DFT results

InGa<sub>3</sub>AsBi<sub>3</sub> (#38) (+1% (001) biaxial strain) was studied in r2SCAN+rVV10, where its E<sub>strain</sub> equals 1.141 meV/atom and its average in-plane stress (tensile positive) equals 0.616 GPa.

Ta<sub>5</sub>Ru (#123) was studied in LDA+SOC, where its electronic DOS in a window of about ±0.2 eV centered on the Fermi energy equals 0.746 states/eV per atom.

Within r²SCAN, ordered HfTa<sub>1.5</sub>Nb<sub>0.5</sub>C<sub>2</sub> (#5) is found to have a density of 12.59 g/cm³, a mean NN distance of 2.197 Å, a cell parameter a of 5.402 Å, a length of lattice vector b of 9.845 Å, a unit-cell edge length c of 5.401 Å and a lattice angle β of the conventional cell of 107.0 °.

ordered W<sub>0.5</sub>Mo<sub>0.5</sub> (#11) was studied in HSE, where its mean atomic volume equals 16 Å3/atom.

Within PET-OMat-S (machine-learned potential), Sc<sub>2</sub>AuAg<sub>3</sub> (#99) is found to have a lowest optical-branch frequency at the BZ center (negative for an imaginary mode) of 72.57 1/cm.

Within HISS, Ni<sub>5</sub>AuPd<sub>2</sub> (#65) is found to have a mean atomic volume of 14 Å3/atom.

GaAlNSb (Pmc21) was studied in HSE, where its mean atomic volume equals 18 Å3/atom.

ordered Si<sub>0.5</sub>Ge<sub>0.5</sub>O<sub>2</sub> (#18) was studied in GGA-PBEsol, where its mean atomic volume equals 8 Å3/atom.

ScPt<sub>2</sub>Al (#194) was studied in TM, where its electronic DOS in a window of about ±0.2 eV centered on the Fermi energy equals 0.618 states/eV per atom.

Within GGA-PBEsol, MnSi2 (P6222) is found to have a magnetic moment of 0.3 Bohr magnetons per atom.

Within HSE12s, Cs<sub>2</sub>LiGaCl<sub>6</sub> (#225) (under 1 GPa pressure) is found to have a calculated E<sub>gap</sub> of 4.3 eV.

Within r²SCAN, TlPS<sub>2</sub>TeSe (#1) is found to have a formation energy per atom of -0.2 eV per atom.

Within GGA-PBEsol, AuAgCl<sub>6</sub> (#148) (-1.5% (0001) biaxial strain) is found to have an E<sub>strain</sub> of 0.720 meV/atom and an average in-plane stress (tensile positive) of -0.234 GPa.

Within PET-OMAD-S (machine-learned potential), VCuAl (#107) is found to have a Voigt–Reuss–Hill shear modulus of 72.18 GPa, a VRH Young's modulus of 186.6 GPa, an elastic tensor component C<sub>11</sub> of 240.9 GPa, an elastic tensor component C<sub>12</sub> of 77.85 GPa, an elastic tensor component C<sub>13</sub> of 132.3 GPa and an elastic tensor component C<sub>33</sub> of 183.9 GPa.

Within MS-PBEl, tungsten(V) fluoride (#15) is found to have an electronic DOS in a window of about ±0.4 eV centered on the Fermi energy of 0.555 states/eV per atom.

Within HSE, Cs<sub>3</sub>K<sub>2</sub>AgSb<sub>2</sub> (#166) is found to have a formation energy per atom of -0.5 eV per atom.